Compound	Case	Theory	Remark	Result
free pair of neutral magnesium and gold atoms	lowest electronic state found, relative to the separate atoms	scalar-relativistic MP2	not checked against measurements	interaction energy (2 Å apart) -0.623 eV; interaction energy (2.2 Å apart) -1.640 eV
free pair of neutral vanadium and rhenium atoms	lowest electronic state found, relative to the separate atoms	scalar-relativistic PBE0	not checked against measurements	interaction energy (0.7 Å apart) 662.2 eV; interaction energy (0.8 Å apart) 371.3 eV; interaction energy (0.9 Å apart) 212.1 eV